{"formula": "a free-standing (100) film of 6 cation layers cut from polar orthorhombic (Pca21) Hf0.5Zr0.5O2", "case": "polar axis c, Hf and Zr in alternate planes, with 2 HF taken up on each face per 26 Å² cell", "xc": "HSE06 on r2SCAN+rVV10 geometries", "remark": "not checked against measurements; sensitive to the arrangement of H; the k-mesh can miss a band edge", "E_vac − E_CBM(bulk) at the positive polar face [eV]": 2.68, "E_vac − E_CBM(bulk) at the negative polar face [eV]": 2.88}
{"formula": "freestanding ZrO2 membrane with (-111) faces and 3 cation layers, derived from the monoclinic P21/c polymorph", "case": "without adsorbed species", "xc": "one-shot HSE06 on r2SCAN+rVV10 orbitals and geometries", "remark": "not checked against measurements; the k-mesh can miss a band edge", "electron affinity (EA) based on the bulk conduction band edge, averaged over the top and bottom surfaces [eV]": 2.57}
{"formula": "free-standing HfO2 slab (parent phase: non-polar orthorhombic Pbcn, orientation: (100), cation layers: 6)", "case": "2 adsorbed H2O per face per 30 Å² surface unit cell, indices based on a 4.9 × 5.7 × 5.2 Å unit cell", "xc": "one-shot HSE06 on r2SCAN+rVV10 orbitals and geometries", "remark": "not checked against measurements; sensitive to the arrangement of H; the k-mesh can miss a band edge", "electron affinity (EA) based on the bulk conduction band edge, averaged over the top and bottom surfaces [eV]": 1.70}